First-principles data

## hydroxylated α-cristobalite SiO2(101) (single silanols, 4.9 OH/nm²), loss peak (mostly the Si-O stretch of O bonded to Ge and Si; the lower in wavenumber of 2 such) in the infrared difference spectrum (after less before, reacting groups only, field normal to the surface, 20 cm-1 line width) of the step Ge-O-H* + HfCl4 → Ge-O-HfCl3* + HCl (earlier: GeCl4 binds at O-H and loses Cl as HCl, then H2O replaces the grafted group's Cl with OH, releasing HCl (three times)), lateral cell size 1.6 nm²
r2SCAN+rVV10 results
remark: not checked against measurements; the product may have lower forms
IR band strength lost per cell, taken as that of one line with the same peak amplitude: 74 km/mol